DFT results

Calculations on splitting of chemisorbed CH2OH into adsorbed HCHO and a hydrogen adatom on Si-terminated NiSi2(111) with optB88-vdW//rev-vdW-DF2 (remark: not checked against measurements) yield a reaction energy (each species adsorbed separately) of -0.32 eV.
Calculations on the gas-phase reaction Y(hfac)3 → Y(hfac)2 + hfac (hfac: hexafluoroacetylacetonato) with PBE0-D3(BJ) (remark: not checked against measurements) yield a bond dissociation enthalpy at 298 K of 458.5 kJ/mol and a reaction entropy at 298 K and 1 bar of 213 J/(mol K).
Calculations on the gas-phase ion-pair formation e⁻ + HN3 → N2⁺ + NH⁻ + e⁻ (parent molecule: hydrazoic acid) with ωB97M-V//ωB97X-D3(BJ) (remark: not checked against measurements; unsure, as CCSD(T) disagrees) yield a thermochemical threshold energy at 0 K of 16.26 eV.
With transition-state theory on ωB97M-V//r2SCAN+rVV10, we obtain for the reaction C3H9Si* + H2 → C3H10Si + H* at a full inhibitor layer of hexamethyldisilazane (bound by SiMe3(NHSiMe3) + H* → SiC3H9* + SiC3H11N; 2.7 per nm²) on OH-terminated amorphous Al2O3 (7.2 OH nm⁻²) (surface cell area 1.11 nm², p = 10 Pa) (remark: r2SCAN+rVV10 missed its lab check on layers' densities and losses; one patch of a glass that a learned potential made; the slab has a lower form; with estimated vibrations) a log10 of the net rate per site in s⁻¹, ignoring competing reactions (150 °C) of -25.3, a log10 of the net rate per site in s⁻¹, ignoring competing reactions (250 °C) of -20.0, a log10 of the net rate per site in s⁻¹, ignoring competing reactions (350 °C) of -16.4 and a log10 of the net rate per site in s⁻¹, ignoring competing reactions (450 °C) of -13.8.